Simulation summary

[DFT-PBEsol] HfGeO4 (Cmmm), (100) surface, 6.5 Å film: electron affinity χ = 6.53 eV
[MACE-MPA-0 (machine-learned potential)] MoTa3Ge4Si4 (I4mm): Hill shear modulus = 111.4 GPa, E_Hill = 271.1 GPa, elastic constant C11 = 327.1 GPa, elastic constant C12 = 48.17 GPa, elastic constant C13 = 78.01 GPa, elastic constant C33 = 382.1 GPa
[DFT-PBEsol] SnZrSrBaO6 (F-43m): average electronic part of the relative permittivity = 4.486, long-wavelength refractive index n∞ averaged over polarisation directions = 2.118, birefringence Δn (ne − no) = 0.000
[DFT-PBE] AlGa3P3As (010) (Cm), 7.9 Å film: electron affinity χ = 4.09 eV
[DFT-PBE] AlGa2Sb3 (P3m1), neutral antisite Al on the Sb sublattice (next to 3 Al and 1 Ga), 24-atom cell, from the pure elements (remark: doubtful): E_form = 1.91 eV
[revPBE] HfTe2 (P-3m1), isolated sheet, 2 layers: WF = 4.63 eV
[DFT-PBE] B1 LaP (110), 12.7 Å film: theoretical bandgap = 0.00 eV
[DFT-PBEsol] α-LaC2 (110), 11.0 Å film: avg. NN distance rNN = 1.737 angstrom, slab thickness between the outermost nuclei = 8.336 angstrom, minimum interatomic distance = 1.289 angstrom
[PBE+D3(BJ)] CdPbI4 (R-3m), neutral I vacancy (next to 3 Cd), 24-atom cell (remark: doubtful): cell spin magnetic moment = 0.481 Bohr magnetons, largest local magnetic moment (spin contribution) = 0.040 Bohr magnetons
[r2SCAN+SOC] PbZnPdRu (110) (P4mm), 6.8 Å film (remark: doubtful: it includes the strain energy of another functional's geometry): surface formation energy = 0.84 J m-2
[DFT (LDA)] Pb4TeSe3 (Pm-3m): bulk elastic modulus = 57 GPa
[PBE+D3(BJ)] SnSSe (C2/m), isolated sheet, 2 layers: electron affinity χ = 5.26 eV